Q: What does PBEsol on r2SCAN+rVV10 geometries give for the ferroelectric o-phase (Pca21) of bulk ZrO2 (unstressed) (remark: not checked against measurements)?
A: The optical permittivity normal to (001) is 5.43.